DFT results

Q: What does r2SCAN ΔSCF on r2SCAN+rVV10 geometries give for a Cl atom (in Cl3Ti; bonded to Ti) of the adsorbed product of the step N-H* + TiCl4 → N-TiCl3* + HCl on AlN(10-10), with one NH2 on each top Al and one H on each top N (coverage 1.08 per nm²) (remark: not checked against measurements; the product may have lower forms)?
A: The Cl 2p3/2 core-level shift (CLS) from the line of Cl bound to Ti in gas-phase TiCl4 is -4.66 eV, the Cl 2p3/2 CLS in the initial-state approximation, relative to Cl bonded to Ti in isolated TiCl4 molecules is -3.73 eV and the screening contribution to the Cl 2p3/2 binding energy shift with respect to Cl bound to Ti in gaseous TiCl4 is -0.93 eV.

Q: What does PBEsol ΔSCF on r2SCAN geometries give for a substitutional Ge impurity at the La site next to a substitutional Zr impurity at the La site (Ge_La–Zr_La) in hexagonal lanthanum(III) oxide in #164 (charge -2, atom: Ge with 3 O at 1.99 to 2.58 Å and 1 La at 3.19 Å, part of the defect) (remark: such values missed their lab check)?
A: The Ge 2p XPS chemical shift vs. Ge on the La site (q = +1) is -2.46 eV.

Task: estimate the PBEsol on HSE06 geometries result for C on O's site next to Y on Al's site in alpha-Al2O3 in R-3c (charge -1, spin 1/2, about C1 symmetry, nucleus: Al with 5 O at 1.88 to 2.07 Å and 1 C at 1.89 Å, 1.89 Å from the atom with the most spin) (remark: the isotropic part lacks core polarization).
Answer: a_iso(²⁷Al) -39.5 MHz and axial part b of the aluminum-27 hyperfine interaction (A∥ = A_iso + 2b) 1.19 MHz

Task: estimate the HSE06//r2SCAN+rVV10 result for the reaction O(surface) + 2 HF(g) → 2 F(surface) + H2O(g) on initially clean anatase TiO2(001) after substitution of 7.0 O atoms per nm², each by 2 F (lateral cell area of 1.28 nm²) (remark: not checked against measurements; the starting surface has a lower form).
Answer: ΔEr averaged over coverage from 0 to this value -1.71 eV and average ΔE of reaction over the coverage range from 5.5 per nm² to the present coverage -1.21 eV

Task: estimate the DFT-r2SCAN result for an O atom (bonded to 1 Ga and 3 Zn; 3.34 Å from the defect) (the higher in shift of 2 such) at interstitial H (charge -1; as a hydroxyl; nearest metals Zn at 2.4 Å, Ga at 2.4 Å, Zn at 2.4 Å, Zn at 2.6 Å and Ga at 3.2 Å) in amorphous Ga-Zn oxide (Ga:Zn = 1:1) (remark: not checked against measurements; a learned potential made the glass; metals trap two of the electrons; includes a lasting rearrangement of the glass; without the cell's charged background, about 0.2 eV higher per unit of positive charge; with the core hole its sign may differ).
Answer: initial-state oxygen 1s core-electron binding energy minus its mean value in the film without defects 0.36 eV and defect-induced initial-state shift in the O 1s binding energy of the same atom -0.18 eV

Q: What does HSE06 on r2SCAN geometries give for Te-doped GaAlAs2 (P-4m2, 1.4×10²¹ cm⁻³, 6.25% of As sites substituted) (chemically ordered alloy, periodic neutral impurities, r2SCAN lattice of the undoped host, spin-orbit coupling neglected) (remark: this method missed its lab check)?
A: The absorption-edge blueshift of the pristine host in the rigid-band approximation (RBA) at equivalent electron doping is 0.486 eV, the electron optical mass (pristine host, rigid-band model, same carrier concentration) is 0.356 mₑ and the bare plasma energy for the same number of electrons in the rigid bands of the undoped host is 2.30 eV.

Task: estimate the HSE06 ΔSCF result for an In atom (bonded to 3 O at 2.15 to 2.45 Å; 1.6 Å from the defect's centre; 0.5 Å into the amorphous In3GaZn2O8 from the interface) at an O vacancy (charge 0; 0.7 Å into the amorphous In3GaZn2O8 from the interface) in a stack of amorphous In3GaZn2O8 capped with amorphous HfO2 (remark: atoms' shifts narrowly missed their lab check; one small model of the interface).
Answer: ΔEB(In 3d) referenced to the average line position inside the a-In3GaZn2O8 layer without the defect -0.16 eV

Q: What does DFT-HSE06 give for an O vacancy with 2 N in place of 2 O beside it near the interface of orthorhombic HfO2(100) on amorphous SiO2 (offset 0.7 Å from interface no. 1 toward the interior of the orthorhombic HfO2) (remark: one site in one model; this method missed its lab check)?
A: The isotropic part of the 14N hyperfine tensor at the atom with the largest spin, charge state +1 is 28.6 MHz.

Task: estimate the DFT-r2SCAN result for Sr on Hf's site next to a vacancy of O in HfO2 in Pca21 (in its lowest form at each charge) (remark: not checked against measurements).
Answer: acceptor ionization energy (0/-) 3.48 eV, pressure derivative of the (0/-1) level position above the valence-band maximum 3 meV/GPa and rate of change with pressure of EC − ET for the (0/-1) level 8 meV/GPa

Q: What does DFT-r2SCAN give for near-interface C_O plus F in an a-SiO2/a-InGaZnO4 stack (a-InGaZnO4 side of interface 1, d = 1.7 Å) (remark: one site in one model; a metastable level in HSE06; the glass itself may hold the carrier; includes a wider rearrangement of the stack; the same calculation in HSE06 missed its lab check)?
A: The trap energy ET − EV for the +2/+1 transition, with respect to the a-InGaZnO4 valence band is 1.17 eV.

Task: estimate the r2SCAN+rVV10 result for RuO4 on unpassivated, bare Ti(0001) (molecular adsorption, coverage 0.84 nm⁻²) (remark: partly dissociated, with a bond stretched by over 18%; the slab's magnetism is unchecked; the slab's magnetism is probably much exaggerated; at best metastable, as a reacted form is lower in r2SCAN+rVV10).
Answer: shortest bond length between an O atom of the adsorbate and an Ti atom of the surface 1.98 angstrom and largest Δd(Ru-O) on adsorption 0.406 angstrom

Task: estimate the HISS result for O on N's site with added H near the interface of Al2O3 on GaN(0001) (0.9 Å deep in GaN, interface 1, Ga-face (0001) GaN/Al2O3) (remark: one site in one model; the same calculation in HSE06 missed its lab check).
Answer: (+2/0) charge transition level above the VBM of GaN 3.02 eV

Q: What does LAK with a full core hole on r2SCAN geometries give for an O atom (neighbours Ga at 1.97 Å (which has 4 O), Zn at 1.97 Å (4 O), Zn at 2.10 Å (4 O), Zn at 2.11 Å (4 O); 3.89 Å from the defect) at an O vacancy (charge 0; the missing O was bonded to 3 Ga; nearest metals Ga at 1.6 Å, Ga at 1.7 Å, Zn at 3.4 Å, Zn at 3.4 Å and Ga at 3.5 Å) in amorphous oxide of Ga and Zn in the atomic ratio 2:1 (1 eV line broadening, absolute energy scale set by the measured peak of ZnO) (remark: not checked against measurements; a learned potential made the glass; includes a lasting rearrangement of the glass)?
A: The X-ray absorption cross-section σ at O K-edge peak 1 of 3 is 1.57 Mb, the oxygen K-edge photoabsorption cross section at peak 2 of 3 is 0.48 Mb and the maximum cross-section of the 3rd of 3 peaks in the O K-edge absorption spectrum is 0.45 Mb.

Task: estimate the LDA on r2SCAN+rVV10 geometries result for a free-standing (0001) film of 7 cation layers cut from wurtzite (P63mc) GaN (2×2 cell, with 3 × (OH⁻ added on the positive face and H⁺ added on the negative face), doped with 1 Al for Ga per 35 Å² cell, dopants in the middle layers) (remark: not checked against measurements).
Answer: solution energy (taking up wurtzite AlN and giving off wurtzite GaN) 0.067 eV per Al

Q: What does DFT-r2SCAN give for a Ga atom (bonded to 5 O; to 4 O without the defect; 2.67 Å from the defect) at interstitial H (charge +1; as a hydroxyl; nearest metals Ga at 2.2 Å, Ga at 2.4 Å, Ga at 2.7 Å, Ga at 2.7 Å and Ga at 2.8 Å) in amorphous oxide of In and Ga in the atomic ratio 1:2 (remark: such values missed their lab check; a learned potential made the glass; includes a lasting rearrangement of the glass)?
A: The ⁷¹Ga C_Q is 25.2 MHz and the asymmetry ηQ of the quadrupole coupling tensor is 0.38.

Task: estimate the DFT-PBEsol result for boundary diffusion of Ti along the Σ13 (431)[-111] symmetric tilt GB in body-centered cubic Mo (remark: the same calculation in r2SCAN missed its lab check).
Answer: diffusion activation energy along [-111], including any defect formation 3.04 eV, diffusion activation energy along [2-57], including any defect formation 3.11 eV, activation energy difference relative to bulk diffusion, along the easiest direction -1.34 eV and segregation-corrected activation energy difference, Qgb + E_seg − Q_bulk (easiest direction) -1.35 eV

Q: What does one-shot HSE06 on r2SCAN+rVV10 orbitals and geometries give for an unsupported (010) nanosheet comprising 8 cationic layers of orthorhombic Pbcn-ZrO2 (clean slab, indexed to a 5.0 × 5.6 × 5.2 Å bulk cell) (remark: not checked against measurements; the Pbcn crystal isn't quite a minimum; it may have no barrier to the lower form; only metastable; the k-mesh can miss a band edge)?
A: The electron affinity E_vac − EC (bulk EC, avg. of both faces) is -0.42 eV.

Task: estimate the harmonic transition-state theory on rev-vdW-DF2 result for loss of a C atom from CCN* to the Al/Co-terminated CoAl(110) surface, leaving CN* + C* (remark: this method missed its lab check on barriers).
Answer: log10 of the reverse reaction rate per site in s⁻¹ at unit coverages and 300 °C -2.7

Q: What does r2SCAN with half a core hole give for an O atom (neighbours Ga at 1.87 Å (which has 4 O), Ga at 1.94 Å (6 O), Zn at 1.95 Å (4 O), Zn at 2.39 Å (5 O)) in amorphous phase of In-Ga-Zn-O with 1:4:1 cation stoichiometry (quenched sample no. 8, free of defects, convolved with a 1 eV broadening function, energies calibrated on the observed peak of ZnO) (remark: not checked against measurements; a learned potential made the glass)?
A: The X-ray absorption cross-section σ at O K-edge peak 1 of 3 is 0.87 Mb, the oxygen K-edge photoabsorption cross section at peak 2 of 3 is 1.29 Mb and the maximum cross-section of the 3rd of 3 peaks in the O K-edge absorption spectrum is 1.39 Mb.

Q: What does HSE06 ΔSCF on r2SCAN+rVV10 geometries give for a C atom (in C9H24HfN3; bonded to 3 H and N; one of 3 alike) of the adsorbed product of the step Hf(NEtMe)4 → Hf(NEtMe)3* + NEtMe* on clean wurtzite ZnO(10-10) (surface coverage 0.75 nm⁻²) (remark: not checked against measurements; the product may have lower forms)?
A: The core-level C 1s binding-energy shift relative to C bonded to 3 H and N in gaseous Hf(NEtMe)4, a mean over 4 such atoms is 0.00 eV.

Task: estimate the DFT-HSE06 result for N on O's site with added F near the interface of amorphous Al2O3 on amorphous InGaZnO4 (6.5 Å into the amorphous InGaZnO4 from interface 1) (remark: one site in one model; one charge is only metastable; the glass itself may hold the carrier; includes a wider rearrangement of the stack; its depth differs with its charge; this method missed its lab check).
Answer: trap energy ET − EV for the 0/-1 transition, with respect to the a-InGaZnO4 valence band 3.32 eV

Q: What does DD-PBE0 on HSE06 geometries give for a substitutional Zn impurity at the Ga site next to the Ga vacancy (Zn_Ga–V_Ga) in gallium(III) nitride (GaN) (charge -1, spin 3/2, about C1 symmetry, nucleus: Ga with 4 N at 1.93 to 1.95 Å, 5.16 Å from the atom with the most spin) (remark: the sign means little, as η is near 1)?
A: The nuclear quadrupole coupling constant (NQCC) of gallium-69 is -8.68 MHz.

Task: estimate the r2SCAN on r2SCAN+rVV10 geometries result for an O atom (in a molecule with no bond to the surface; bonded to C; accepting an H bond from N, accepting an H bond from O) of intact adsorbed 2,2,6,6-tetramethyl-3,5-heptanedione (enol) on β-Si3N4 (0001) facet functionalized with NH2 at 6.0/nm² and NH at 6.0/nm² (surface coverage 0.67 nm⁻²) (remark: less sure, as electrons probably drifted into a level that the hole pulls down).
Answer: Bader atomic charge q(O) in the core-hole final state, hole charge counted -0.71 e and extra electrons in the adsorbate's Bader volumes with the core hole relative to the ground state (overestimate of charge transfer) 0.08

Q: What does rev-vdW-DF2 give for the H-elimination step cyclo[C(CHCH2)CHCHCHCH]* → cyclo[C(CHCH)CHCHCHCH]* + H* on an Rh(100) slab (remark: this method missed its lab check)?
A: The transition-state energy relative to the adsorbed reactant is 0.51 eV.

Q: What does DFT-HSE06 give for Be on Ga's site next to interstitial Li in beta-Ga2O3 in C2/m (in its lowest form at each charge) (remark: not checked against measurements)?
A: The lowest principal value of the force dipole tensor at defect charge q = 0 (positive when it dilates the crystal) is -7.8 eV, the median of the three elastic dipole tensor eigenvalues for the defect with charge 0 (positive when the crystal tends to expand) is -1.2 eV and the maximum eigenvalue of the elastic dipole tensor Pij for q = 0 (positive = expansive) is 8.9 eV.

Task: estimate the DFT-r2SCAN result for the arsenic dangling bond backed by two gallium atoms in the vicinity of the interface of Al2O3 with arsenic-terminated GaAs(001) (0.7 Å into the GaAs from interface 1, the upper As-terminated (001) face of GaAs against Al2O3, total charge 0, reaction: among the atoms of As-H + H2O, a step that breaks As-H and O-H and forms As-As, Al-O and H-H) (remark: one path at one site in one model; not checked against measurements).
Answer: ΔE = E_final − E_initial -0.66 eV

Task: estimate the r2SCAN+rVV10 result for an isolated F atom on unsupported graphene containing an SW(55-77) defect (at the landing position).
Answer: distance from the centre plane of the sheet 1.94 angstrom, Bader charge on F -0.62 e, PAW-sphere magnetic moment of F 0.00 μB, smallest separation between the guest fluorine and any carbon atom of the host sheet 1.45 angstrom, greatest distance by which a membrane atom is displaced 0.68 angstrom and net magnetic moment 0.00 μB

Task: estimate the rev-vdW-DF2 result for the breakup of surface-bound CH3OH into adsorbed CH3 and OH fragments on the (0001) face of ruthenium already carrying 2.0 CH2CHCHCH2 per square nanometer (simulation cell of 1.02 nm² in the surface plane) (remark: a structure isn't fully relaxed; a lower path, on which other bonds change too, may exist).
Answer: length of the breaking C-O bond in the transition state 2.61 angstrom, imaginary frequency of the transition state (magnitude, rigid slab) 150 cm^-1, net charge on the adsorbate at the saddle point (Bader partitioning) -0.52 e and zero-point energy correction to the forward activation energy -0.21 eV

Q: What does LAK on r2SCAN geometries give for an H atom (neighbours Zn at 1.74 Å (which has 3 O), In at 2.27 Å (5 O); nearest O at 2.75 and 2.96 Å) at an O vacancy holding one H (charge -1; as H on metal; the missing O was bonded to 1 In and 3 Zn; nearest metals Zn at 1.9 Å, Zn at 2.0 Å, Zn at 2.1 Å, In at 2.6 Å and Zn at 3.1 Å) in amorphous oxide of In and Zn in the atomic ratio 1:5 (remark: such values missed their lab check, which had only other elements; a learned potential made the glass; metals trap two of the electrons, and in HSE06 such forms are almost never as stable as charge +1)?
A: The ²H quadrupole coupling C_Q (eQV_zz/h) is 0.035 MHz and the asymmetry ηQ of the quadrupole coupling tensor is 0.23.

Task: estimate the r2SCAN+rVV10 result for 4H-SiC(000-1) with one H on each top C atom, after adsorbing 3.1 HCl per nm² (lateral cell area of 0.98 nm²) (remark: a rebuilt layer, which a real surface needn't reach; from a provisional projection; on the hexagonally stacked one of this polytype's two terraces).
Answer: mean pre-modification ICOHP of the unbroken back bonds to C for a lifted surface Si atom that binds 3 added Cl -7.27 eV and post-modification average ICOHP of the intact back-bonds to C from a raised surface Si coordinated to 3 added Cl -7.40 eV

Task: estimate the r2SCAN on r2SCAN+rVV10 geometries result for a surface W atom (bonded to 10 W, and to Ga of the adsorbate; level with the adsorbate-free surface's top heavy atom) beside intact adsorbed GaMe3 on pristine W(110) (surface coverage 0.88 nm⁻²) (remark: at best metastable, as a reacted form is lower).
Answer: atoms-in-molecules (AIM) charge on W in the ground state -0.04 e and Bader atomic charge q(W) in the core-hole final state, hole charge counted -0.65 e

Task: estimate the DFT-r2SCAN result for diffusion of the pair of substitutional Ge and a vacancy on Ru sites along the Σ3 (111)[1-10] symmetric tilt grain boundary in CsCl-type RuAl (remark: not checked against measurements).
Answer: point-defect segregation energy from bulk RuAl (negative if exothermic) -1.48 eV